PET-OMAD-S+D3(BJ) (machine-learned potential) predicts that barium hexaboride (Pm-3m) has a min. optical phonon freq. at Γ (imag. as negative) of 240.8 cm-1.